When substitutional oxygen on the carbon site (OC) in cubic Na5C3N6 [Im-3m, no. 229] (site fraction 1/6) is calculated with PBE, the ΔE_sub is 3.3 eV.
We ran LDA on substitutional antimony on the tellurium site (SbTe) (next to 3 Mo) in trigonal WMoS2Te2 [P3m1, no. 156] (site fraction 1/8) (remark: doubtful: it includes the strain energy of another functional's geometry) and found that its ΔE_sub is 0.9 eV.
When germanium on a lattice site (GeAl) (site 1 of 2) in dhcp Al (biaxial ε∥ = +2% on (0001), doping level 1/36) is calculated with PET-OMAD-S (machine-learned potential), the ΔE_sub is 0.3 eV.
When substitutional phosphorus on the sulfur site (PS) (next to 2 Nb and 1 Ti) in orthorhombic TiNbS4 [Cmmm, no. 65] (site fraction 1/16) is calculated with PBEsol, the ΔE_sub is 1.4 eV.